Within r2SCAN, Ba2C3 (Cmce) is found to have an energy of formation of -0.14 eV/atom.